Simulation summary

reaction SiH₃CH₃* → CH₃* + SiH₃* on Ni-terminated δ-Ni₂Si(100) (axes b < a < c)
functional: optB88-vdW//rev-vdW-DF2
remark: the same calculation in rev-vdW-DF2 missed its lab check; it probably has a faster way to split; an earlier saddle may be higher
activation energy (Ea) relative to the adsorbed reactant state: 0.99 eV
apparent activation energy relative to the gas-phase reactant: -0.67 eV

reaction Mo((CH3)3CN)2(N(CH3)2)2* → Mo((CH3)3CN)2(CH3NCH2)(N(CH3)2)* + H* on Mo(110) precovered with 1.1 (CH3)3CN per nm², supercell area of 1.75 nm²
functional: optB88-vdW//rev-vdW-DF2
remark: the same calculation in rev-vdW-DF2 missed its lab check on clean surfaces' barriers; an adsorbed state may be short-lived
activation energy (Ea) relative to the adsorbed reactant state: 0.45 eV

the reaction Ti(N(CH3)2)4* → Ti(CH3NCH2)(N(CH3)2)3* + H* on Si-terminated C54-TiSi2(111) precovered with 8.8 Si per nm², 1.82 nm² cell
functional: RPBE//rev-vdW-DF2
remark: the barrier may be far too high, as the path may not begin at the reactant's lowest pose; the search may have missed a lower arrangement of the layer; the reactant is unbound in this method, so this means little
activation energy (Ea) relative to the adsorbed reactant state: 1.04 eV

BNB(ads) → BN(ads) + B(ads) on the Ir(211) surface
functional: optB88-vdW//rev-vdW-DF2
remark: the same calculation in rev-vdW-DF2 missed its lab check
activation energy (Ea) relative to the adsorbed reactant state: 1.34 eV

CHNH(ads) → CNH(ads) + H(ads) on the Ru(101̄5) surface
functional: optB88-vdW//rev-vdW-DF2
remark: the same calculation in rev-vdW-DF2 missed its lab check
activation energy (Ea) relative to the adsorbed reactant state: 0.16 eV

reaction Al(hfac)(CH3)2* → Al(CH3)2* + hfac* on Al-terminated θ-CuAl2(001), hfac: hexafluoroacetylacetonate
functional: rev-vdW-DF2
remark: this method missed its lab check
activation energy (Ea) relative to the adsorbed reactant state: 0.74 eV
apparent activation energy relative to the gas-phase reactant: -1.75 eV

the reaction SiI3OC(CH3)(CHC(CH3)(O))* → SiI2OC(CH3)(CHC(CH3)(O))* + I* on Si-terminated NiSi2(111)
functional: r2SCAN+rVV10//rev-vdW-DF2
remark: the same calculation in rev-vdW-DF2 missed its lab check; a lower, chelated state may have been missed
activation energy (Ea) relative to the adsorbed reactant state: 0.68 eV

reaction CN* → C* + N* on Si-terminated hexagonal MoSi2(10-11)
functional: optB88-vdW//rev-vdW-DF2
remark: the same calculation in rev-vdW-DF2 missed its lab check; the surface itself rearranges; a much lower path may exist
activation energy (Ea) relative to the adsorbed reactant state: 2.04 eV